First-principles data

* Cd₂Zn₃Se₂Te₃ [Cm, #8]: r²SCAN volume 29 Å³ per atom
* CrAlSe₃ [P2₁/m, #11], atomically thin sheet, 2 layers: HSE06 ionization energy 6.2 eV
* BaCu4P2 [R-3m], (10-11) surface, 6.9 Å film: r2SCAN+SOC (remark: doubtful: the cells may differ in a second way, such as a distortion that only some of them made, so their differences needn't come from the stated change) density of states within about 0.2 eV of the Fermi level 0.226 states/eV per atom
* Mg4Ga2N [I41/amd], (110) surface, 7.5 Å film: HSE12 (remark: doubtful: it includes the strain energy of another functional's geometry) surface energy 1.3 J/m²
* Hf₂S₃Se [Pm, #6], atomically thin sheet, 2 layers: rVV10 electron effective mass 0.43 electron masses
* Zr2VSi2 [P4/mbm]: r2SCAN-L density of states within about 0.4 eV of the Fermi level 0.677 states/eV per atom
* Bi2Sb4Te9 [P3m1], neutral Sb vacancy (site 4 of 4), 45-atom cell, from the pure elements: HSE06+D3(BJ) (remark: doubtful: it includes the strain energy of another functional's geometry) formation energy 2.5 eV
* MgLu2Ni9 [R3m]: r²SCAN formation energy -0.3 eV per atom
* Al₃Te₄ [C2/m, #12]: rev-vdW-DF2 volume 27 Å³ per atom
* CrAl₂ [I4₁/amd, #141], (001) surface, 5.8 Å film: HSE06 magnetic moment 1.3 μB per atom
* SnZnTe2 [P63mc], sheet, 2 layers: PBEsol+D3(BJ) (remark: doubtful) ionization energy 5.7 eV
* K₂AgVS₄ [Fddd, #70], (010) surface, 6.4 Å film: PBEsol surface energy 0.2 J/m²